DFT results

Crystal; Space group; Case; Theory; Energy relative to the unstrained cell [meV/atom]; Mean in-plane stress, positive in tension [GPa]
ZnMoN2; P6_3/mmc; (10-10) biaxial strain, ε∥ = +1.5%, ε⊥ = 0; DFT-LDA; 8.714; 9.341